compound & space group & theory & result \\
\hline
cubic ZnBa & Pm-3m & r²SCAN & transparency bandwidth above the lowest plasmon energy 0.00 eV; energy width of the hyperbolic regime 0.00 eV; C* 8; lightness index L* 82; redness (a*) -5; CIELAB b* -7 \\
4Hb-TaS$_{2}$ & - & r²SCAN & flat-surface solar absorptance 63 %; plasmonic figure of merit −ε′/ε″ at 633 nm 0.00; optical reflectance for 633 nm light 28 %; daylight transmittance at a film thickness of 10 nm 63 % \\
tetragonal BeCoNb$_{4}$ & I422 & r²SCAN & enthalpy of formation -0.1 eV per atom \\
orthorhombic Ga$_{2}$CaBr$_{5}$Cl & P2$_{1}$2$_{1}$2$_{1}$ & r²SCAN & magnetic moment 0.0 μB per atom \\